Computed values

According to PBEsol on HSE06 geometries, a defect pair of lutetium incorporated on the hafnium sublattice and tantalum incorporated on the hafnium sublattice in monoclinic HfO2 (charge +1, spin 1/2, about C1 symmetry, nucleus: Ta with 7 O at 1.91 to 2.21 Å, part of the defect, 3.71 Å from the atom with the most spin) (remark: transition-metal guests' couplings missed their lab check; the isotropic part lacks core polarization) has an axial ¹⁸¹Ta hyperfine coupling b (A∥ = a + 2b) of 0.07 MHz. According to HSE06, interstitial Ta in α-Al2O3 (space group R-3c) (charge +1, spin 1, about S6 symmetry, nucleus: Ta with 6 O at 2.15 Å and 2 Al at 2.30 Å, part of the defect and with the most spin) (remark: transition-metal guests' couplings missed their lab check; the orbital term is left out, and may be large; the isotropic part lacks core polarization; in a test radical the isotropic part was over 25% off the all-electron value) has an axial ¹⁸¹Ta hyperfine coupling b (A∥ = a + 2b) of -16.0 MHz.